First-principles data

* PbSn3Se3S [Amm2, No. 38]: HSE06 hybrid DFT (remark: doubtful: it includes the strain energy of another functional's geometry) energy of mixing from PbSn3Se4 and PbSn3S4 in the Cmmm structure -7.100 meV/atom
* Ag2AsS3 [Imm2, No. 44]: DFT-LDA formation energy -0.16 eV per atom
* Hf2ZrN [Immm, No. 71]: DFT (PBEsol) formation energy -0.98 eV per atom
* Cs2KCo3Se6 [C2/m, No. 12]: PET-OMat-S (machine-learned potential) bulk modulus 45 GPa
* AuAlSe2 [P4_2/m, No. 84]: PET-OMAD-S (machine-learned potential) lowest optical phonon at the zone centre (negative if imaginary) 39.69 cm⁻¹
* CaAlSi [P4/nmm, No. 129]: HSE06 hybrid DFT computed band gap 0.00 eV [expt.: CaAlSi (phase not stated): band gap = 0 eV (a metal, no gap)]
* CaAg2Te2 [P-3m1, No. 164]: AM05 formation energy -0.65 eV per atom
* Ba4Sr2Se3Te3 [P-1, No. 2]: DFT (PBEsol) mean electronic relative permittivity 5.946, long-wavelength refractive index (mean over directions) 2.438
* CuAgCdSnS2Te2 [C2]: mTASK computed smallest direct gap 0.505 eV
* PdCu2 [C2/m, No. 12], +2.4% uniaxial strain along [100]: HSE06 hybrid DFT computed band gap 0.00 eV
* Au2HgSiSSe3 [Cm, No. 8]: TPSS mean electron effective mass 0.45 electron masses
* LaRh2Si2P [I4/mmm, No. 139]: DFT (PBEsol) volume 18.8 Å³ per atom